lead dibromide in Pnma; rev-vdW-DF2; a 7.521 Å; b 4.449 Å; lattice parameter c 12.99 Å; calculated density 5.607 g/cc; mean nearest-neighbor separation 3.046 Å; average interlayer distance d 6.497 Å [measured: PbBr2 (orthorhombic, Pnma): density = 6.71 g/cm³ (calculated density, presumably from X-ray cell)]
ScAlN2 in Pmn21; DFT (PBE); Voigt–Reuss–Hill shear modulus 51.87 GPa; polycrystalline Young's modulus (Hill) 137.0 GPa
WMoCd2O8 in P2; r2SCAN meta-GGA; theoretical widest band gap in the vicinity of the Fermi level 2.891 eV; theoretical E_gap (HOMO-LUMO) 2.891 eV
WHfN2 (11-20) in P-6m2, 4.4 Å slab; revPBE; E_vac − EF 3.50 eV
AuBr in P42/ncm, sheet, 3 layers; PBE+D3(BJ); EA 3.69 eV
SnMnH3 in Cmcm, 2D form, 1 ML; DFT-LDA; density of states within about 0.2 eV of the Fermi energy 0.283 states/eV per atom
Ga3In3Se4Te2 in Cm, 2D form, 1 ML; revPBE+D3(BJ) (remark: doubtful); EA 3.95 eV
trigonal barium silicide (11-20), 6.1 Å slab; DFT (PBEsol); E_vac − EF 2.98 eV
WTeMoO9 in P3m1; DFT (PBE); ΔEf -1.58 eV per atom
Si3C in R3m, (11-20) surface, 6.6 Å film; DFT-LDA; density of states within about 0.2 eV of the Fermi energy 0.340 states/eV per atom
Mo2Nb2SSe7 in P3m1, Te_Se center (site 5 of 7), sublattice concentration 1/21; DFT-LDA; density of states within about 0.4 eV of the Fermi energy 0.396 states/eV per atom
nickel thiophosphate in C2/m; PBE+D3(BJ) (remark: not the ground state); average interlayer distance d 6.157 Å
VTaC2 in R-3m, (10-10) surface, 5.3 Å film; DFT (PBE); surface energy σ 3.21 J m⁻²
Ge5SSeTe3 (010) in Cm, 4.1 Å slab; DFT (PBE); surface energy σ 0.16 J m⁻²
SnLiSc in F-43m, Pb_Li center, sublattice concentration 1/8; DFT (PBE); density of states within about 0.4 eV of the Fermi energy 0.367 states/eV per atom
rhombohedral indium sesquioxide; DFT (PBE); Voigt–Reuss–Hill shear modulus 59.59 GPa; polycrystalline Young's modulus (Hill) 157.9 GPa; C11 257.4 GPa; C12 133.0 GPa; C13 99.44 GPa; C33 197.8 GPa [measured: In2O3 (phase not stated): Young's modulus = 160.03 GPa (film, 298 K, crystallised by plasma bombardment at -800 V bias, on glass, 30 nm indentation depth, nanoindentation)]